Calculated properties

BiCoAsO5 (P-1); r²SCAN; unit cell dimension a 5.250 Å; cell length b 6.840 Å; c-axis length 6.853 Å